Calculated properties

According to r²SCAN+rVV10 shifted to the HSE06 gap, C11H8ClN3O (space group P-1) has a photon energy at which the direct absorption coefficient reaches 1 μm⁻¹ of 3.45 eV, a theoretical absorption onset relative to the band gap of 0.05 eV, a photon energy at which the direct absorption coefficient reaches 10 μm⁻¹ of 3.59 eV, a direct optical absorption coefficient α at λ = 589 nm of 0.00 per μm and an ideal solar cell efficiency η (thickness L = 0.5 μm, direct absorption) of 1.4 %.

At the r²SCAN shifted to the HSE06 gap level, K2Ba(SO4)2 (space group R-3m) shows a photon energy at which the direct absorption coefficient reaches 1 μm⁻¹ of 8.22 eV, a theoretical absorption onset relative to the band gap of 0.42 eV, a photon energy at which the direct absorption coefficient reaches 10 μm⁻¹ of 8.78 eV, a direct optical absorption coefficient α at λ = 589 nm of 0.00 per μm and an ideal solar cell efficiency η (thickness L = 0.5 μm, direct absorption) of 0.0 %.

At the r²SCAN shifted to the HSE06 gap level, Mo$_2$Hg$_2$TeO$_9$ (space group P2$_1$/c, no. 14) shows a photon energy at which the direct absorption coefficient reaches 1 μm⁻¹ of 3.04 eV, a theoretical absorption onset relative to the band gap of 0.11 eV, a photon energy at which the direct absorption coefficient reaches 10 μm⁻¹ of 3.29 eV, a direct optical absorption coefficient α at λ = 589 nm of 0.00 per μm and an ideal solar cell efficiency η (thickness L = 0.5 μm, direct absorption) of 4.1 %.

According to r²SCAN shifted to the HSE06 gap, Ba3P4O13 (space group P1) has a photon energy at which the direct absorption coefficient reaches 1 μm⁻¹ of 7.82 eV, a theoretical absorption onset relative to the band gap of 0.68 eV, a photon energy at which the direct absorption coefficient reaches 10 μm⁻¹ of 8.60 eV, a direct optical absorption coefficient α at λ = 589 nm of 0.00 per μm and an ideal solar cell efficiency η (thickness L = 0.5 μm, direct absorption) of 0.0 %.

According to r²SCAN+rVV10 shifted to the HSE06 gap, PN$_4$H$_8$I (space group P4/nbm, no. 125) has a photon energy at which the direct absorption coefficient reaches 1 μm⁻¹ of 5.42 eV, a theoretical absorption onset relative to the band gap of 0.21 eV, a photon energy at which the direct absorption coefficient reaches 10 μm⁻¹ of 6.60 eV, a direct optical absorption coefficient α at λ = 589 nm of 0.00 per μm and an ideal solar cell efficiency η (thickness L = 0.5 μm, direct absorption) of 0.0 %.

At the r²SCAN shifted to the HSE06 gap level, VAlCa$_2$O$_6$ (space group P2$_1$/c, no. 14) shows a photon energy at which the direct absorption coefficient reaches 1 μm⁻¹ of 3.12 eV, a theoretical absorption onset relative to the band gap of 0.13 eV, a photon energy at which the direct absorption coefficient reaches 10 μm⁻¹ of 3.38 eV, a direct optical absorption coefficient α at λ = 589 nm of 0.00 per μm and an ideal solar cell efficiency η (thickness L = 0.5 μm, direct absorption) of 3.3 %.

At the r²SCAN shifted to the HSE06 gap level, NaK$_3$P$_2$O$_6$F$_2$ (space group P$\bar{3}$m1, no. 164) shows a photon energy at which the direct absorption coefficient reaches 1 μm⁻¹ of 7.64 eV, a theoretical absorption onset relative to the band gap of 1.13 eV, a photon energy at which the direct absorption coefficient reaches 10 μm⁻¹ of 9.08 eV, a direct optical absorption coefficient α at λ = 589 nm of 0.00 per μm and an ideal solar cell efficiency η (thickness L = 0.5 μm, direct absorption) of 0.0 %.

According to r²SCAN+U shifted to the HSE06 gap, Ta$_2$CeCsO$_7$ (space group P4/mmm, no. 123) has a photon energy at which the direct absorption coefficient reaches 1 μm⁻¹ of 5.12 eV, a theoretical absorption onset relative to the band gap of 2.31 eV, a photon energy at which the direct absorption coefficient reaches 10 μm⁻¹ of 6.05 eV, a direct optical absorption coefficient α at λ = 589 nm of 0.00 per μm and an ideal solar cell efficiency η (thickness L = 0.5 μm, direct absorption) of 2.7 %.

According to r²SCAN shifted to the HSE06 gap + SOC, BiK$_2$RbBr$_6$ (space group R3, no. 146) has a photon energy at which the direct absorption coefficient reaches 1 μm⁻¹ of 3.44 eV, a theoretical absorption onset relative to the band gap of 0.02 eV, a photon energy at which the direct absorption coefficient reaches 10 μm⁻¹ of 3.44 eV, a direct optical absorption coefficient α at λ = 589 nm of 0.00 per μm and an ideal solar cell efficiency η (thickness L = 0.5 μm, direct absorption) of 1.5 %.

According to r²SCAN shifted to the HSE06 gap, ScFr$_2$F$_5$ (space group P4/mmm, no. 123) has a photon energy at which the direct absorption coefficient reaches 1 μm⁻¹ of 7.99 eV, a theoretical absorption onset relative to the band gap of 0.22 eV, a photon energy at which the direct absorption coefficient reaches 10 μm⁻¹ of 8.71 eV, a direct optical absorption coefficient α at λ = 589 nm of 0.00 per μm and an ideal solar cell efficiency η (thickness L = 0.5 μm, direct absorption) of 0.0 %.

At the r²SCAN+U shifted to the HSE06 gap level, GaMnNa$_2$F$_8$ (space group Cmmm, no. 65) shows a photon energy at which the direct absorption coefficient reaches 1 μm⁻¹ of 5.64 eV, a theoretical absorption onset relative to the band gap of 1.53 eV, a photon energy at which the direct absorption coefficient reaches 10 μm⁻¹ of 7.08 eV, a direct optical absorption coefficient α at λ = 589 nm of 0.00 per μm and an ideal solar cell efficiency η (thickness L = 0.5 μm, direct absorption) of 0.0 %.

At the r²SCAN shifted to the HSE06 gap level, AgLi$_2$NaS$_2$ (space group Ibam, no. 72) shows a photon energy at which the direct absorption coefficient reaches 1 μm⁻¹ of 3.97 eV, a theoretical absorption onset relative to the band gap of 0.50 eV, a photon energy at which the direct absorption coefficient reaches 10 μm⁻¹ of 4.33 eV, a direct optical absorption coefficient α at λ = 589 nm of 0.00 per μm and an ideal solar cell efficiency η (thickness L = 0.5 μm, direct absorption) of 0.2 %.

According to r²SCAN shifted to the HSE06 gap, TaSbO4 (space group Pc) has a photon energy at which the direct absorption coefficient reaches 1 μm⁻¹ of 3.71 eV, a theoretical absorption onset relative to the band gap of 0.20 eV, a photon energy at which the direct absorption coefficient reaches 10 μm⁻¹ of 4.28 eV, a direct optical absorption coefficient α at λ = 589 nm of 0.00 per μm and an ideal solar cell efficiency η (thickness L = 0.5 μm, direct absorption) of 0.5 %.

According to r²SCAN+rVV10 shifted to the HSE06 gap, GaCdBrCl$_4$ (space group C2/m, no. 12) has a photon energy at which the direct absorption coefficient reaches 1 μm⁻¹ of 4.51 eV, a theoretical absorption onset relative to the band gap of 0.25 eV, a photon energy at which the direct absorption coefficient reaches 10 μm⁻¹ of 5.52 eV, a direct optical absorption coefficient α at λ = 589 nm of 0.00 per μm and an ideal solar cell efficiency η (thickness L = 0.5 μm, direct absorption) of 0.0 %.

At the r²SCAN+rVV10 shifted to the HSE06 gap level, KNa2YBr6 (space group R3) shows a photon energy at which the direct absorption coefficient reaches 1 μm⁻¹ of 5.82 eV, a theoretical absorption onset relative to the band gap of 0.03 eV, a photon energy at which the direct absorption coefficient reaches 10 μm⁻¹ of 5.84 eV, a direct optical absorption coefficient α at λ = 589 nm of 0.00 per μm and an ideal solar cell efficiency η (thickness L = 0.5 μm, direct absorption) of 0.0 %.

At the r²SCAN+rVV10 shifted to the HSE06 gap level, C$_{10}$H$_{20}$N$_2$O$_2$ (space group P$\bar{1}$, no. 2) shows a photon energy at which the direct absorption coefficient reaches 1 μm⁻¹ of 5.96 eV, a theoretical absorption onset relative to the band gap of 0.03 eV, a photon energy at which the direct absorption coefficient reaches 10 μm⁻¹ of 6.06 eV, a direct optical absorption coefficient α at λ = 589 nm of 0.00 per μm and an ideal solar cell efficiency η (thickness L = 0.5 μm, direct absorption) of 0.0 %.

At the r²SCAN+rVV10 shifted to the HSE06 gap level, K4La3CeS8 (space group R-3m) shows a photon energy at which the direct absorption coefficient reaches 1 μm⁻¹ of 5.31 eV, a theoretical absorption onset relative to the band gap of 2.26 eV, a photon energy at which the direct absorption coefficient reaches 10 μm⁻¹ of 5.40 eV, a direct optical absorption coefficient α at λ = 589 nm of 0.00 per μm and an ideal solar cell efficiency η (thickness L = 0.5 μm, direct absorption) of 1.4 %.

According to r²SCAN+rVV10 shifted to the HSE06 gap, C$_{12}$H$_{10}$Cl$_2$N$_6$O$_8$ (space group P$\bar{1}$, no. 2) has a photon energy at which the direct absorption coefficient reaches 1 μm⁻¹ of 2.99 eV, a theoretical absorption onset relative to the band gap of 0.02 eV, a photon energy at which the direct absorption coefficient reaches 10 μm⁻¹ of 4.17 eV, a direct optical absorption coefficient α at λ = 589 nm of 0.00 per μm and an ideal solar cell efficiency η (thickness L = 0.5 μm, direct absorption) of 3.3 %.

At the r²SCAN+rVV10 shifted to the HSE06 gap level, PbRb$_2$Cl$_4$F$_2$ (space group C2/m, no. 12) shows a photon energy at which the direct absorption coefficient reaches 1 μm⁻¹ of 3.51 eV, a theoretical absorption onset relative to the band gap of 0.43 eV, a photon energy at which the direct absorption coefficient reaches 10 μm⁻¹ of 3.69 eV, a direct optical absorption coefficient α at λ = 589 nm of 0.00 per μm and an ideal solar cell efficiency η (thickness L = 0.5 μm, direct absorption) of 1.2 %.

According to r²SCAN shifted to the HSE06 gap, CaZnTeO5 (space group C2/c) has a photon energy at which the direct absorption coefficient reaches 1 μm⁻¹ of 4.15 eV, a theoretical absorption onset relative to the band gap of 0.33 eV, a photon energy at which the direct absorption coefficient reaches 10 μm⁻¹ of 4.96 eV, a direct optical absorption coefficient α at λ = 589 nm of 0.00 per μm and an ideal solar cell efficiency η (thickness L = 0.5 μm, direct absorption) of 0.0 %.

At the r²SCAN shifted to the HSE06 gap level, Y$_3$CeNa$_4$S$_8$ (space group R$\bar{3}$m, no. 166) shows a photon energy at which the direct absorption coefficient reaches 1 μm⁻¹ of 3.08 eV, a theoretical absorption onset relative to the band gap of 0.29 eV, a photon energy at which the direct absorption coefficient reaches 10 μm⁻¹ of 5.53 eV, a direct optical absorption coefficient α at λ = 589 nm of 0.00 per μm and an ideal solar cell efficiency η (thickness L = 0.5 μm, direct absorption) of 3.2 %.

At the r²SCAN shifted to the HSE06 gap level, Tl$_2$RbCsF$_4$ (space group P2/m, no. 10) shows a photon energy at which the direct absorption coefficient reaches 1 μm⁻¹ of 4.68 eV, a theoretical absorption onset relative to the band gap of 0.21 eV, a photon energy at which the direct absorption coefficient reaches 10 μm⁻¹ of 5.05 eV, a direct optical absorption coefficient α at λ = 589 nm of 0.00 per μm and an ideal solar cell efficiency η (thickness L = 0.5 μm, direct absorption) of 0.0 %.

According to r²SCAN+U shifted to the HSE06 gap, orthorhombic yttrium cobaltite has a photon energy at which the direct absorption coefficient reaches 1 μm⁻¹ of 3.27 eV, a theoretical absorption onset relative to the band gap of 0.10 eV, a photon energy at which the direct absorption coefficient reaches 10 μm⁻¹ of 3.48 eV, a direct optical absorption coefficient α at λ = 589 nm of 0.00 per μm and an ideal solar cell efficiency η (thickness L = 0.5 μm, direct absorption) of 2.5 %.

According to r²SCAN+rVV10 shifted to the HSE06 gap, zinc hexafluoroarsenate (space group P$\bar{1}$, no. 2) has a photon energy at which the direct absorption coefficient reaches 1 μm⁻¹ of 7.31 eV, a theoretical absorption onset relative to the band gap of 0.27 eV, a photon energy at which the direct absorption coefficient reaches 10 μm⁻¹ of 7.91 eV, a direct optical absorption coefficient α at λ = 589 nm of 0.00 per μm and an ideal solar cell efficiency η (thickness L = 0.5 μm, direct absorption) of 0.0 %.